Calculated properties

The reaction SiH4(g) + H* → SiH3* + H2(g) (exchange with a surface group; the molecule's Si atom gives one of its own H atoms to the leaving group, and takes the surface's) at a surface Si atom on H/Si(001)-(2×1) with ε∥ = +3.0% (A = 2.51 nm² per surface cell) was studied in transition-state theory on HSE06-D3(BJ)//r2SCAN+rVV10 (remark: not checked against measurements), where its log10 of the rate in s⁻¹ per unoccupied site for gas-phase reactant at 1 Torr crossing the barrier at 400 °C equals -10.6, its log10 of the rate in s⁻¹ per unoccupied site for gas-phase reactant at 1 Torr crossing the barrier at 600 °C equals -7.0, its log10 of the rate in s⁻¹ per unoccupied site for gas-phase reactant at 1 Torr crossing the barrier at 800 °C equals -4.7, its log10 of the rate in s⁻¹ per unoccupied site for gas-phase reactant at 1 Torr crossing the barrier at 1000 °C equals -3.1, its log10 k (s⁻¹) for barrier crossing from the adsorbed state, 400 °C equals -3.9 and its log10 k (s⁻¹) for barrier crossing from the adsorbed state, 600 °C equals 0.0.

The etch step (*O)2Si(OH)2 + SF4(g) → (*O)2SiF(OH) + SF3(OH)(g) (SF4 replacing OH) on OH-covered SiO<sub>2</sub> (0001) surface (α-quartz model) with 9.7 silanediol-type hydroxyls per nm², counted as OH (surface area of 1.44 nm² per cell) was studied in transition-state theory on RPBE//r2SCAN+rVV10 (remark: r2SCAN+rVV10 missed its lab check on barriers), where its base-10 logarithm of the forward rate per unoccupied site in s⁻¹, from the gas at 1 Torr, 25 °C equals -23.9, its base-10 logarithm of the forward rate per unoccupied site in s⁻¹, from the gas at 1 Torr, 250 °C equals -13.5 and its base-10 logarithm of the forward rate per unoccupied site in s⁻¹, from the gas at 1 Torr, 600 °C equals -7.9.